Simulation summary

amorphous InGaZnO4 generated with a cooling rate of 3 K/ps, Zn atom (neighbours O at 1.95, 2.00 and 2.05 Å; H at 1.75 Å; nearest metal Ga at 2.94 Å; 1.75 Å from the defect) at an O vacancy holding one H (charge +1; as H on metal; the missing O was bonded to 3 In and 1 Zn; nearest metals Zn at 2.0 Å, In at 2.0 Å, In at 2.7 Å, In at 3.1 Å and Ga at 3.3 Å) by LAK on r2SCAN geometries (remark: such values missed their lab check; a learned potential made the glass) → C_Q(⁶⁷Zn) 23.6 MHz, quadrupolar asymmetry parameter η_Q 0.58